First-principles data

r2SCAN molecular dynamics run on initially adsorbate-free Al(100) slab with F added at an areal density of 12.6 nm⁻², recoil ejection of AlF from the surface, kick along the outward normal to the group AlF as a whole with ligands that it shared with its neighbours, which has 5 Al-F, 2 Al-Al and 1 F-Al bonds to the surface and whose Al lies 1.16 Å below the highest atom, 1.27 nm² cell at 0 K, one trajectory after a recoil of 13.35 eV finished: kinetic energy of the AlF along the normal (at 72.1 fs) = 3.22 eV, kinetic energy of the AlF along the normal (at 87.09 fs) = 2.29 eV, kinetic energy of the AlF along the normal (at 107.18 fs) = 0.94 eV, kinetic energy of the AlF along the normal (at 141.3 fs) = 0.38 eV